## amorphous InGaZnO4 with a low mass density of 5.53 g cm⁻³, O atom (neighbours Ga at 1.85 Å (which has 4 O), Zn at 2.04 Å (5 O), In at 2.10 Å (6 O); 3.09 Å from the defect) at an O vacancy holding one H (charge -1; as H on metal; the missing O was bonded to 2 In, 1 Ga and 1 Zn; nearest metals Zn at 1.6 Å, In at 2.0 Å, In at 2.7 Å, Ga at 3.3 Å and Zn at 3.4 Å)
HSE06 on r2SCAN geometries results
remark: such values missed their lab check; a learned potential made the glass; metals trap two of the electrons, and in HSE06 such forms are almost never as stable as charge +1; includes a lasting rearrangement of the glass
quadrupole coupling C_Q of ¹⁷O: 4.12 MHz
field-gradient asymmetry η: 0.56